DFT results

Crystal	Space group	Theory	Rigidity modulus [GPa]	Elastic modulus (E) [GPa]
monoclinic GeTeS	No. 14	r2SCAN+rVV10	11	28